DFT results

The (001) surface of LaMg6Ge2 (space group P4/mmm) was studied in r2SCAN, where its DFT-r2SCAN adsorption energy of atomic chlorine equals -2.06 eV.

Mg₃TiO₄ (1 0 0) (space group Pm3̄m) was studied in r2SCAN, where its DFT-r2SCAN adsorption energy of atomic chlorine equals -3.01 eV.

Ti₈N₅ (space group P4̄m2) was studied in r2SCAN (remark: −2.98 eV on another face), where its DFT-r2SCAN adsorption energy of atomic chlorine equals -2.702 eV.

Fe₃CoAl₄ (1 0 4) (space group P4/mmm) was studied in r2SCAN, where its DFT-r2SCAN adsorption energy of atomic chlorine equals -1.538 eV.

Co₂MnSn (1 1 0) (space group Fm3̄m) was studied in r2SCAN, where its DFT-r2SCAN adsorption energy of atomic chlorine equals -1.83 eV.

Within r2SCAN, Ti₂AlN (101̄0) (space group P6₃/mmc) is found to have a DFT-r2SCAN adsorption energy of atomic chlorine of -2.302 eV.